formula, symmetry, functional, remark, result
MgCdZn2S4, P-42m, r²SCAN, -, reciprocal of the direction-averaged inverse hole effective mass 0.479 m_e
LaCu2BiO2Se2, "P4mm, no. 99", rMS-RPBEl, doubtful: the gap is so narrow that the bands may be inverted, reciprocal of the direction-averaged inverse hole effective mass 1.008 m_e
cadmium mercury zinc selenide Cd3HgZn2Se6, "P3m1, no. 156", r2SCAN+D3(BJ), -, reciprocal of the direction-averaged inverse hole effective mass 0.260 m_e
Mg4STe3, "Amm2, no. 38", MS-PBEl, -, reciprocal of the direction-averaged inverse hole effective mass 0.506 m_e
B2Al2P3As, "P3m1, no. 156", r2SCAN+rVV10, -, reciprocal of the direction-averaged inverse hole effective mass 0.359 m_e
CdHgZn2Te2Se2, "Cm, no. 8", r²SCAN, -, "reciprocal of the direction-averaged inverse hole effective mass 0.177 m_e; maximum phonon frequency at Γ (simulation cell) 205.6 1/cm; energy of mixing ΔE_mix (reference states: CdHgZn2Te4 and CdHgZn2Se4, both in space group Cm) 12.70 meV/atom"
Sr4S3Se, "Pm-3m, no. 221", GGA-PBEsol, -, reciprocal of the direction-averaged inverse hole effective mass 0.465 m_e; polycrystalline shear modulus in the Voigt-Reuss-Hill approximation 33.12 GPa; Young's modulus (Voigt–Reuss–Hill average) 81.70 GPa; elastic stiffness coefficient c11 118.3 GPa; elastic stiffness coefficient c12 17.44 GPa
YSAt, "P2_1/m, no. 11", r²SCAN, -, reciprocal of the direction-averaged inverse hole effective mass 0.548 m_e
bismuth aluminum telluride BiAlTe3, "P2_1/m, no. 11", GGA-PBEsol, -, reciprocal of the direction-averaged inverse hole effective mass 0.280 m_e; polycrystalline shear modulus in the Voigt-Reuss-Hill approximation 15.36 GPa; Young's modulus (Voigt–Reuss–Hill average) 39.70 GPa; isotropic Poisson ratio (VRH) 0.292; polycrystalline longitudinal sound velocity 2.811 km s⁻¹
KMg4SbBi2, "P4/mmm, no. 123", LDA, -, reciprocal of the direction-averaged inverse hole effective mass 0.292 m_e
CsRbCdZrO4, I-4, r2SCAN+D3(BJ), doubtful, reciprocal of the direction-averaged inverse hole effective mass 2.788 m_e
ZnGaAlSeS2Te, P1, HISS, doubtful, reciprocal of the direction-averaged inverse hole effective mass 0.773 m_e